Calculated properties

[r²SCAN] Zn₃Cd₃S₂Se₄ in Pm, (001) biaxial strain, ε = +1.6%: hole mass (harmonic mean over directions) = 0.336 m_e, energy relative to the unstrained cell = 3.841 meV/atom, mean in-plane stress, positive in tension = 1.662 GPa
[r²SCAN] TaYO₄ in P4̄m2, in the unit cell of BiTaO₄: hole mass (harmonic mean over directions) = 1.852 m_e
[r²SCAN] Ti₂SnSrO₆ in R3, in the unit cell of SrSnHf₂O₆: elastic constant C13 = 9.64 GPa, elastic constant C33 = 6.66 GPa, elastic constant C44 = 21.40 GPa, Poisson's ratio (Hill average) = 0.181, longitudinal speed of sound in a polycrystal = 3.596 km/s, transverse speed of sound in a polycrystal = 2.244 km/s
[PBEsol] Mg₄Cd₂S₅Se in P3m1, +4.5% [112̄0]/[0001] shear strain: calculated smallest direct gap = 1.258 eV